First-principles data

IGZO (No. 10), Se_O, cation-ordered model, O sublattice site surrounded by 1 Ga + 3 In at 2.15 Å on average, spin moment 0 μB at charge +6 and 1 μB at charge +5, higher-energy local minimum at charge +6 by DD-r2SCAN (remark: it has rearranged away from the named sites; the same atoms are lower as another defect; one charge is never the lowest (negative U); an unsure charge correction) -> generalized coordinate change ΔQ, charge states +6/+5 8.56 amu^½ Å, maximum atomic displacement between charge states +6 and +5 0.88 Å
Sr5Ti4O13 in the Ruddlesden-Popper structure, (001) film clamped to the lattice of SrMoO3, space group Cmc21, the ideal Ruddlesden-Popper cell's axes a ≤ b, single domain at 0 K and fixed strain by PBEsol (remark: the same calculation in r2SCAN+rVV10 missed its lab check; the cell is polar, so this may be a frozen ferroelectric's response) -> mean static relative permittivity 74.5, out-of-plane static dielectric constant 38.3, zero-frequency relative permittivity along a 92.6, static κ along the b axis 92.6, static dielectric constant along c 38.3